DFT results

Compound & Space group & System & Functional & Remark & Result \\
\hline
Cs3RbBr8 & Cm & - & r2SCAN+SOC & - & excess enthalpy over a mechanical mixture of C2/m CsBr2 and C2/m RbBr2 2.382 meV/atom \\
CuVN2 (copper vanadium nitride) & R-3m & - & PET-OMAD-S (machine-learned potential) & without LO-TO splitting & highest optical phonon frequency at Γ 584 cm-1 \\
Ca2Pd3Cu intermetallic & R-3m & - & PBEsol & - & electron-phonon resistivity at 300 K 11.0 μΩ·cm \\
Sc2Ni2Si (scandium nickel silicide) & Immm & -0.75% (001) biaxial strain & r2SCAN & - & DOS near EF (about ±0.2 eV) 0.745 states/eV per atom; strain energy per atom 1.459 meV/atom; mean in-plane normal stress in the tension-positive convention -1.997 GPa \\